Compound, Space group, System, Method, Remark, Result
"hydrogenated amorphous silicon, with 10% H (modelled as H12Si108)", -, "reaction Si-H + HBr → Si-Br + H2 of one molecule with one Si-H bond, at one 1.5 Å bond picked as typical, with the attacked Si bonded to H at 1.50, Si at 2.33, Si at 2.35 and Si at 2.48 Å, and the leaving H to 1 Si", r²SCAN on r²SCAN+rVV10 geometries, not checked against measurements; a learned potential made the glass; some cells of the glass have a lower form, energy of the molecule beside the bond before it reacts (relative to the free gas and the empty glass) 1.44 eV
reaction Al(CH3CH(CH2)CH3)2I* → Al(CH3CH(CH2)CH3)I* + CH3CH(CH2)CH3* on Al/Cu-terminated η2-CuAl(001) (axes b < c < a), -, -, RPBE//rev-vdW-DF2, this method puts whole depositions too far uphill, reaction energy (each species adsorbed separately) -0.38 eV
reaction [Pt(OH)4(H2O)2] + C3H4O4 ⇌ [Pt(C3H2O4)(OH)2(H2O)2] + 2 H2O in aqueous solution, -, "ligand, in any protonation state: malonate", PBE0-D3(BJ)/SMD//B3LYP-D4 with no outer waters, "not checked against measurements, and ωB97M-V/SMD's mean absolute error on binding constants is 9.3 log units", log10 of the equilibrium constant at 25 °C 10.4
"hydroxylated wurtzite ZnO(10-10), with 3.0 terminal OH, 3.0 bridging OH and 3.0 H2O per nm²", -, "N atom (in C6H18HfN3; bonded to 2 C and Hf; one of 3 alike) of the adsorbed product of the step O-H* + Hf(NMe2)4 → O-Hf(NMe2)3* + HNMe2, coverage 0.75 per nm²", r²SCAN+rVV10, the product may have lower forms, bond length N-C 1.45 Å; bond length N-Hf 2.07 Å; height above the adsorbate-free surface's top heavy atom 2.1 Å
rutile titanium dioxide, -, "V_{O}-Mg_{Ti}, charge -1, spin 1/2, about C1 symmetry, nucleus: Ti with 6 O at 1.92 to 2.00 Å, 3.58 Å from the atom with the most spin, mean of 2 alike", r²SCAN on HSE06 geometries, "hardly checked against measurements for such a metal; much of the isotropic part may be the PAW potential's error; the orbital term is left out, and may be large; in a test radical the isotropic part was over 25% off the all-electron value", isotropic ⁴⁷Ti hyperfine coupling a -1.39 MHz
"In-Ga-Zn oxide (amorphous, 2:1:1 metal atomic ratio)", -, "O atom (of a hydroxyl; neighbours Ga at 1.98 Å (which has 5 O), In at 2.32 Å (5 O), In at 2.34 Å (5 O); H at 0.986 Å; 0.99 Å from the defect) at interstitial H (charge +1; as a hydroxyl; nearest metals Ga at 2.4 Å, In at 2.7 Å, In at 2.8 Å, Ga at 2.9 Å and Zn at 3.0 Å), convolved with a 1 eV broadening function, energies calibrated on the observed peak of ZnO", r²SCAN with a full core hole, such values missed their lab check; a learned potential made the glass, onset of the O K-edge absorption (where the cross-section reaches 0.25 Mb) 533.49 eV; centroid of the O K-edge absorption (over 528 to 548 eV) 539.50 eV; peak energy of the O K-edge absorption (1st of 4 peaks) 534.8 eV; peak energy of the O K-edge absorption (2nd of 4 peaks) 536.7 eV; peak energy of the O K-edge absorption (3rd of 4 peaks) 540.1 eV; peak energy of the O K-edge absorption (4th of 4 peaks) 546.6 eV
alpha-alumina, "R-3c, rhombohedral", "Cu_{i}-C_{O}, lowest-energy configuration for each charge state", r2SCAN meta-GGA, the spin is unsure; the supercell may bias an open shell's anisotropy; not checked against measurements, "lowest principal value of the elastic dipole (positive if it expands the crystal) (charge +1, Fermi level at the valence band top) 14.3 eV; middle principal value of the elastic dipole (positive if it expands the crystal) (charge +1, Fermi level at the valence band top) 16.1 eV; highest principal value of the elastic dipole (positive if it expands the crystal) (charge +1, Fermi level at the valence band top) 40.5 eV"
water-induced Si–Si bond scission in the SiF3-SiH2F cluster model of silicon in aqueous solution, -, "microsolvated by 3 additional waters, in pure water, associative channel", ωB97M-V/SMD//B3LYP-D4, this method missed its lab check, electronic energy of the reactant complex relative to the separated reactants -45.7 kJ/mol; electronic energy of the first transition state relative to the separated reactants (Si-O forms and H transfer) -4.7 kJ/mol; electronic energy of the intermediate relative to the separated reactants (adduct) -55.9 kJ/mol; electronic energy of the second transition state relative to the separated reactants (Si-Si breaks and 3 H transfers) 33.2 kJ/mol; electronic energy of the product complex relative to the separated reactants -144.8 kJ/mol
amorphous In-Ga oxide (In:Ga = 1:1), -, "O atom (neighbours Ga at 1.87 Å (which has 4 O), In at 2.00 Å (4 O), In at 2.25 Å (5 O); 2.16 Å from the defect) at an O vacancy (charge +2; the missing O was bonded to 3 In and 1 Ga; nearest metals In at 2.3 Å, Ga at 2.4 Å, In at 2.6 Å, In at 2.8 Å and In at 3.8 Å)", HSE06 ΔSCF on r²SCAN geometries, "not checked against measurements; a learned potential made the glass; without the cell's charged background, about 0.2 eV higher per unit of positive charge", core-level O 1s binding-energy shift (relative to its element's mean in the defect-free film) 0.62 eV
bare Mo(110), -, "C atom (bonded to 3 H and C; one of 8 alike) of intact adsorbed Hf(NEt2)4, coverage 0.65 per nm²", RPBE ΔSCF on r²SCAN+rVV10 geometries, "its lab check passed, but had no case like this", "core-level C 1s binding energy (from the Fermi level, calibrated to one measured line) 284.97 eV"
(101) surface of α-cristobalite SiO2 with a single-silanol density of 4.9 nm⁻², -, "N atom (in Cl2H2NV; bonded to 2 H and V; donating an H bond to O) of the adsorbed product of the step O-VCl3* + NH3 → O-VCl2(NH2)* + HCl (earlier: VCl4 binds at O-H and loses Cl as HCl), areal coverage of 0.61 per square nanometer", PBEsol ΔSCF on r²SCAN+rVV10 geometries, "its lab check passed, but had no case like this; the product may have lower forms", "core-level N 1s binding energy (from the vacuum level of the adsorbate-free surface, calibrated to one measured line) 404.08 eV"
amorphous oxide of In and Zn in the atomic ratio 1:2, -, "Zn atom (bonded to 4 O; 3.34 Å from the defect) at an O vacancy holding two H (charge 0; as two H on metals; the missing O was bonded to 2 In and 2 Zn; nearest metals Zn at 1.9 Å, In at 2.4 Å, Zn at 2.6 Å, In at 2.8 Å and Zn at 3.0 Å)", LAK on r²SCAN geometries, such values missed their lab check; a learned potential made the glass, quadrupole coupling C_Q of ⁶⁷Zn -16.5 MHz
SiGe (F-43m) with Zn on 3.12% of the Ge sites (7.3×10²⁰ cm⁻³), -, "ordered alloy, periodic array of neutral dopants, at the undoped r2SCAN lattice, no spin-orbit coupling", HSE06 on r²SCAN geometries, not checked against measurements; the band is ill-defined at some k-points; the Fermi level is uncertain, Fermi level below the valence band edge 0.412 eV; Fermi level below the conduction band edge 1.285 eV
"CoSi2(111) (bare, Si-Co-Si termination)", -, "surface Co atom (bonded to 7 Si, and to Ti of the adsorbate; 0.6 Å below the adsorbate-free surface's top heavy atom) beside reacted TiI4 (split into I3Ti (on Co and Si) and I (on Co and Si)), areal coverage of 0.91 per square nanometer", PBEsol ΔSCF on r²SCAN+rVV10 geometries, "its lab check passed, but had no case like this; its calibration, in a metal, may not carry over; other products may be lower", "core-level Co 2p3/2 binding energy (from the Fermi level, calibrated to one measured line) 778.48 eV"
monoclinic ZrO2, P21/c, "Al on Zr's site next to C on O's site, charge +2, spin 1/2, on the O site with 3 Zr at a mean 2.09 Å, about C1 symmetry, nucleus: Zr with 7 O at 2.03 to 2.36 Å, 3.41 Å from the atom with the most spin", HSE06 hybrid DFT, -, quadrupole coupling eQVzz/h of ⁹¹Zr -37.3 MHz; field-gradient asymmetry η 0.41; net spin on the atom (in its Voronoi cell) 0.010 electrons; net s spin on the atom (in its PAW sphere) 0.002 electrons; net d spin on the atom (in its PAW sphere) 0.006 electrons
F diffusion along the Σ17 (530)[001] symmetric tilt grain boundary in bcc W, -, -, RPBE, the same calculation in r2SCAN missed its lab check, segregation energy from its most stable site in bulk W (negative if bound) -2.79 eV
CuCl(110), -, "ligand transfer Cl* + Hdmae → dmae* + HCl (dmae = 2-dimethylaminoethoxide), which hands dmae to a top Cu atom (originally bonded to 3 Cl), A = 1.60 nm² per surface cell", r²SCAN+rVV10, "other bonds change too; the whole slab distorted, so it may not be the real surface", zero-point correction to the adsorption energy before reaction 0 eV
amorphous GeS2, -, "one CO molecule, at one cell's bottleneck, centred 2.85 Å from the nearest atom of the undisturbed glass, closest contact C to S 3.21 Å", r²SCAN+rVV10, not checked against measurements; a learned potential made the glass; the barrier is only a lower bound for its path, "barrier to permeation (highest point of the easiest path through the glass, relative to the free gas) 0.71 eV; barrier to diffusion (highest point of the easiest path through the glass, relative to the lowest site) 1.00 eV; zero-point correction to the barrier to permeation 0.03 eV"
Ni(CO)2* dissociation to Ni(CO)* + CO* on Ni2Al3(10-11)-Al, -, -, RPBE//rev-vdW-DF2, -, activation barrier from the adsorbed reactant 0.83 eV
oxidation by aqueous HO2⁻ of the Ge–Ge bond in germanium modeled as a GeH2(GeH3)–GeH3 cluster, -, "no supplementary explicit waters, 1 mol·L⁻¹ etchant, one-step oxidation pathway", ωB97M-V/SMD//B3LYP-D4, this method missed its lab check; with so few waters the barrier may be far off; ωB97M-V's barriers for Ge and SiGe are far above those from measured etch rates, gas-phase electronic part of the Gibbs energy barrier at 25 °C -117.6 kJ/mol; continuum solvation part of the Gibbs energy barrier at 25 °C 172.2 kJ/mol; zero-point part of the Gibbs energy barrier at 25 °C -2.6 kJ/mol; thermal enthalpy part of the Gibbs energy barrier at 25 °C 2.1 kJ/mol; entropic (-TΔS) part of the Gibbs energy barrier at 25 °C 34.6 kJ/mol
am-InGaZnO4, -, "Zn atom (bonded to 4 O; 2.92 Å from the defect) at an O vacancy with one H 2.1 Å away (charge -1; as H on metal; the missing O was bonded to 1 Ga and 2 Zn; the metals nearest to the vacant site are Zn at 1.4 Å, Ga at 1.6 Å, Zn at 2.8 Å, Zn at 3.4 Å and Zn at 3.6 Å)", HSE06 on r²SCAN geometries, "such values missed their lab check; a learned potential made the glass; metals trap two of the electrons, and in HSE06 such forms are almost never as stable as charge +1; the sign means little, as η is near 1", quadrupole coupling C_Q of ⁶⁷Zn 24.7 MHz
CH3CH2I(a) → C2H5(a) + I(a) on the Ru(0001) surface with a preadsorbed chlorine density of 5.9 atoms/nm², -, lateral cell area: 1.02 nm², rev-vdW-DF2, not checked against measurements, reaction energy (each species adsorbed separately) -0.90 eV
a free-standing (001) film of 6 cation layers cut from tetragonal (P42/nmc) Hf0.5Zr0.5O2, -, "indexed on a 3.6 × 3.6 × 5.2 Å cell, Hf and Zr in alternate planes, bare", LDA on r²SCAN+rVV10 geometries, not checked against measurements; it may have no barrier to the lower form; only metastable, surface energy (mean of both faces) 1.7 J/m²; energy relative to the bulk monoclinic (P21/c) phase 538.8 meV per cation; magnitude of the difference between its faces' vacuum levels 0.00 eV
the gas-phase ligand exchange Sc(Me-amd)3 + BH3 → ScH(Me-amd)2 + BH2N(C(CH3)(NCH3))(CH3), -, "Me-amd: N,N'-dimethylacetamidinate", ωB97M-V//ωB97X-D3(BJ), not checked against measurements, reaction enthalpy at 298 K 46.7 kJ/mol; Gibbs energy of reaction at 100 °C and 1 bar 32.0 kJ/mol; Gibbs energy of reaction at 200 °C and 1 bar 27.5 kJ/mol; Gibbs energy of reaction at 300 °C and 1 bar 22.9 kJ/mol; Gibbs energy of reaction at 400 °C and 1 bar 18.2 kJ/mol
the aqueous cleavage of the Ge-O bond of Ge(OGeH3)2(OH)-OGeH3 (a cluster model of GeO2) by HF with H3O⁺, -, "3 further explicit waters, etchant at 1 mol/L, its parts already together, an alternative to the lowest path found, associative path", PBE0-D3(BJ)/SMD//B3LYP-D4, this method missed its lab check, Gibbs energy barrier at 25 °C (largest rise from the reactants or any minimum reached first) 40.9 kJ/mol
rhombohedral LaAlO3, R-3c, "Mg on Al's site next to Si on Al's site, in its lowest form at each charge", DD-r²SCAN, not checked against measurements, transition level above valence band (+1/0) 0.60 eV
reaction Ni(acac)2* → Ni(CH3C(O)CC(CH3)O)(acac)* + H* on Al/Ni-terminated NiAl(110) precovered with 1.8 CH3CH(CH2)CH3 per nm², -, "1.64 nm² cell, acac: acetylacetonate", harmonic transition-state theory on rev-vdW-DF2, "this method missed its lab check on clean surfaces' barriers; may be too fast, as any rise to the separated fragments isn't counted", log10 of the forward rate constant in s⁻¹ (200 °C) -7.2; log10 of the forward rate constant in s⁻¹ (300 °C) -4.0; log10 of the forward rate constant in s⁻¹ (400 °C) -1.7
polar o-ZrO2 co-doped on the cation sublattice with Zn (6.25%) and W (6.25%), -, "σ = 0, single SQS configuration, Zr28Zn2W2O64", DFT (PBEsol), not checked against measurements, lattice constant a 5.250 Å; lattice constant b 5.029 Å; lattice constant c 5.059 Å
GaAlAs2 (space group P-4m2) in which C replaces 1.56% of the As atoms (3.4×10²⁰ cm⁻³), -, "ordered alloy, neutral dopants in a periodic supercell, undoped r2SCAN lattice parameters, without SOC", TASK on r²SCAN geometries, not checked against measurements, Fermi level below the valence band edge 0.120 eV; Fermi level below the conduction band edge 2.089 eV
"In-Ga-Zn oxide (amorphous, 2:1:3 metal atomic ratio)", -, "O atom (bonded to 3 In and 1 Ga; 3.42 Å from the defect) at an O vacancy (charge +2; the missing O was bonded to 2 In and 1 Zn; nearest metals Zn at 2.4 Å, Zn at 2.6 Å, In at 2.7 Å, In at 3.0 Å and In at 3.1 Å)", r2SCAN meta-GGA, such values missed their lab check; a learned potential made the glass, quadrupole coupling C_Q of ¹⁷O -3.65 MHz; field-gradient asymmetry η 0.43
amorphous oxide of In and Zn in the atomic ratio 2:1, -, hydroxyl's H at interstitial H (charge +1), HSE06 on r²SCAN geometries, "such values missed their lab check, which had only other elements; a learned potential made the glass; some sites aren't minima in HSE06; some sites include a lasting rearrangement of the glass", size of the quadrupole coupling C_Q of ²H (mean over the 10 sites where its O is bonded to 3 In) 0.242 MHz; size of the quadrupole coupling C_Q of ²H (mean over the 3 sites where its O is bonded to 1 In and 1 Zn) 0.268 MHz; size of the quadrupole coupling C_Q of ²H (mean over the 4 sites where its O is bonded to 1 In and 2 Zn) 0.245 MHz
polar orthorhombic (Pca21) Hf0.5Zr0.5O2, -, "(101) film at 0% biaxial strain, one quasi-random Hf16Zr16O64 cell, uniform polarization reversal through the tetragonal structure", r2SCAN meta-GGA, the same calculation in r2SCAN+rVV10 missed its lab check; real films switch at far lower fields, intrinsic coercive field from the path's steepest slope (forward) 14.4 MV/cm; intrinsic coercive field from the path's steepest slope (backward) 15.0 MV/cm